Simulation summary

* Mn<sub>5</sub>Ge (space group #2): DFT-r2SCAN largest atomic moment 3.71 μB, magnetisation 0.00 T, size of the spin polarisation at Fermi level 0.00 %, lead of parallel spins over the best other order -174 meV per magnetic atom
* ordered YTe<sub>0.5</sub>Se<sub>0.5</sub> (space group #160): DFT-r2SCAN elongation of the equilibrium shape 1.25, flatness of the equilibrium shape 1, share of the equilibrium shape on its main form of face 53 %, mean surface energy of the equilibrium shape 0.593 J/m², formation energy of a 5 nm particle -1.561 eV per atom, sphericity of the equilibrium shape 0.88
* Nb3Mo5 (space group Im-3m): DFT-r2SCAN elongation of the equilibrium shape 1, flatness of the equilibrium shape 1, mean surface energy of the equilibrium shape 2.96 J/m², formation energy of a 5 nm particle 0.262 eV per atom, sphericity of the equilibrium shape 0.97
* ScPtCu<sub>2</sub> (space group #123): DFT-r2SCAN shear modulus 37 GPa, Young's modulus 102 GPa
* Ba<sub>4</sub>Cu<sub>2</sub>O<sub>7</sub> (space group #65): DFT-r2SCAN density 5.24 g/cm³, energy above competing phases 105 meV/atom, cohesive energy 4.77 eV/atom
* HgCd3Se4 (space group P-43m): DD-RSH-CAM with spin-orbit coupling calculated excess of the least direct gap over the band gap by DD-RSH-CAM 0.00 eV
* Ba(NO<sub>3</sub>)Cl (space group #62): r²SCAN+rVV10 elongation of the equilibrium shape 1.05, flatness of the equilibrium shape 1.07, share of the equilibrium shape on its main form of face 30 %, mean surface energy of the equilibrium shape 0.45 J/m², formation energy of a 5 nm particle -1.642 eV per atom, sphericity of the equilibrium shape 0.939
* Bi<sub>2</sub>MnTe<sub>4</sub> (space group #166), (0001) facet: r²SCAN+rVV10 surface energy 0.15 J/m²
* Hf<sub>3</sub>GeO<sub>8</sub> (space group #121): derived from HSE06, and from the study of self-trapping (r²SCAN, with the carrier's self-interaction removed), with any spin-orbit correction calculated band gap, with any spin-orbit shift, less the depth of the self-trapped electron's level 3.80 eV
* Sc4SiS3 (space group I4/mmm), interstitial He: DFT-r2SCAN binding energy of one added He atom -2.44 eV, volume that one added He atom takes up 9.6 Å³, change of the cell's net moment with one He atom added 0.00 μB
* Li<sub>2</sub>Ti<sub>2</sub>Sb<sub>2</sub>O (space group #139): r²SCAN+rVV10 density 4.96 g/cm³, energy above competing phases -14 meV/atom, cohesive energy 4.38 eV/atom, states at Fermi level 0.04 per eV per atom
* PbTiO<sub>4</sub> (space group #109): DFT-r2SCAN depth of the self-trapped electron's level 0.87 eV, electron self-trapping energy 0.02 eV, self-trapping energy of an electron on a metal or metalloid 0.02 eV
* Pr<sub>12</sub>Ni<sub>6</sub>In (space group #204): DFT-r2SCAN (remark: 4f moments left out) net moment 0.00 μB per atom
* Hf<sub>6</sub>CN<sub>2</sub> (space group #162): DFT-r2SCAN calculated band gap 0.00 eV
* BaMgF<sub>4</sub> (space group #63): r²SCAN+U, scaled to measurement energy of Mn²⁺'s emission from r2SCAN+U 1.82 eV
* Ta11NbN12 (space group R32): DFT-r2SCAN density 14.46 g/cm³, energy above competing phases 21 meV/atom, cohesive energy 7.65 eV/atom, states at Fermi level 0.03 per eV per atom
* BaTa<sub>6</sub>O<sub>16</sub> (space group #38), Mn on the Ta site (Mn<sub>Ta</sub>): r²SCAN, against HSE06's band edges defect's acceptor level, above the valence-band top 0.66 eV, defect's deepest level, from the nearer band edge 1.41 eV
* Ag<sub>2</sub>Au<sub>8</sub>In (space group #12): DFT-r2SCAN density 15.37 g/cm³, energy above competing phases 32 meV/atom, cohesive energy 3.26 eV/atom, states at Fermi level 0.27 per eV per atom
* Hf18SiC12O5 (space group Cm), no spin: DFT-r2SCAN density 12.60 g/cm³, cohesive energy 7.79 eV/atom, states at Fermi level 0.199 per eV per atom
* Mg<sub>3</sub>Ag<sub>4</sub>In (space group #166): RPBE adsorption energy of H by RPBE 0.154 eV, adsorption energy of CO by RPBE -0.22 eV, adsorption energy of H less that of CO by RPBE 0.38 eV
* Al<sub>5</sub>Sb<sub>3</sub>Te<sub>3</sub> (space group #25), neutral Al vacancy (V<sub>Al</sub>), aluminum-rich environment: r²SCAN+rVV10 defect formation energy 2.13 eV
* La<sub>3</sub>PaO<sub>7</sub> (space group #63): DFT-HSE06 volume 16.3 Å³ per atom
* Ba<sub>2</sub>GeO<sub>4</sub> (space group #139): r²SCAN+U net moment 0.00 μB per atom
* Pd<sub>4</sub>Ge (space group #65): DFT-r2SCAN surface energy of the lowest termination of the easiest face 1.41 J/m²
* Y<sub>3</sub>In (space group #194): DFT-r2SCAN density 5.43 g/cm³, energy above competing phases 21 meV/atom, cohesive energy 4.04 eV/atom, states at Fermi level 0.76 per eV per atom
* CaGa<sub>2</sub> (space group #194): DFT-PBEsol calculated band gap 0.00 eV
* BaLu<sub>2</sub>Te<sub>4</sub> (space group #62): G0W0 from r²SCAN calculated excess of the least direct gap over the band gap by G0W0, before the exciton 0.00 eV
* Ti<sub>4</sub>N<sub>5</sub> (space group #87), (001) facet: DFT-r2SCAN (remark: on (001), next to N and Ti) barrier to splitting adsorbed H2 in r2SCAN 0.59 eV, barrier to splitting gaseous H2 in r2SCAN 0.5 eV, energy of H2's fragments side by side in r2SCAN 0.15 eV, transition-state energy for splitting H2 in r2SCAN 0.50 eV
* Ga<sub>8</sub>Te<sub>12</sub>Se<sub>3</sub> (space group #15): r²SCAN+rVV10 energy of formation -0.42 eV per atom
* RbYTe<sub>2</sub> (space group #194): r²SCAN+rVV10 net moment 0.00 μB per atom
* Hf<sub>2</sub>PdAl<sub>3</sub> (space group #194), (21-30) facet: DFT-r2SCAN work function 4.13 eV
* RhSb (space group Pnma), (210) surface: DFT-r2SCAN work function 4.83 eV